Computed values

an isolated Ni adatom at the A-type step (square microfacet) of Pt(111) was studied in r2SCAN+rVV10 (remark: this method missed its lab check on metal adatoms; the slab's magnetism may be an artefact), where its step-foot adsorption energy, E_ads = E(slab+atom) − E(slab) − E(atom) equals -4.953 eV.
Within PBEsol on HSE06 geometries, a complex of a titanium-for-gallium substitution and a germanium-for-gallium substitution (Ti_Ga–Ge_Ga) in beta-gallium(III) oxide (charge +1, spin 1/2, on the Ga site with 4 O at a mean 1.84 Å and the Ga site with 6 O at a mean 2.00 Å, about C1 symmetry, nucleus: O with 2 Ga at 1.82 to 1.94 Å and 1 Ti at 2.00 Å, 2.0 Å from the atom with the most spin) is found to have a ¹⁷O A_iso of 1.48 MHz, an anisotropic ¹⁷O hyperfine coupling constant b (A∥ = a + 2b) of -1.89 MHz, an eQV_zz/h at the ¹⁷O nucleus of -3.78 MHz and an atomic spin population (Voronoi partitioning) of 0.015 electrons.